Calculated properties

We ran MS-B86bl on the (100) surface of Mg7InSn2 (I4/mmm) (7.2 Å film) and found that its density of states N(E) averaged over approximately EF ± 0.2 eV is 0.298 states/eV per atom.